Calculated properties

BePt₂PdCa₂ in P2₁/m / DFT (r2SCAN) / cell volume per atom 18.4 Å³/atom
InAgK₂F₆ in Fm3̄m / DFT (r2SCAN) / calculated minimum direct band gap 2.13 eV
K2SiO3 in Cmcm / hybrid DFT (HSE06) / calculated VBM–CBM gap 5.57 eV
KLiBe2As2 in P-3m1 / r2SCAN+rVV10 / cell volume per atom 18.6 Å³/atom
Cr₂Mn₂Mg₃Se₇ in Immm / r2SCAN+rVV10 / maximum local magnetic moment 4.39 μ_B / saturation magnetic polarisation Js 0.00 T / magnitude of the spin polarization at the Fermi level 0.0 % / FM stabilisation energy against the most favourable competing order -33.2 meV per magnetic atom
IrOF₄ in C222₁ / r2SCAN+rVV10 / magnetic moment per atom 0.00 μB/atom
PtAgO₃ in Cc / a test of r2SCAN's magnetic order (no splitting calculated) / mean AM spin splitting at the HSE06 level 0.000 eV
AgLiB₂O₄ in P2₁ / r2SCAN+rVV10 / cell volume per atom 10.1 Å³/atom
NiLiSi in P6₃/mmc / DFT (r2SCAN) / ΔHf -0.38 eV per atom
FeMnF₅ in Cc / r2SCAN+U / maximum local magnetic moment 4.10 μ_B / saturation magnetic polarisation Js 0.00 T / FM stabilisation energy against the most favourable competing order -73 meV per magnetic atom
Mn₂Rb₃Ge₂O₈ in P1 / DFT-PBE / crystal density 3.84 g cm⁻³ / signed distance to the hull of all other phases (positive above) 52 meV atom⁻¹ / cohesive energy Ec 4.46 eV per atom
ErS₂ in I4/mcm / hybrid DFT (HSE06) (remark: 4f levels left out) / calculated VBM–CBM gap 0.00 eV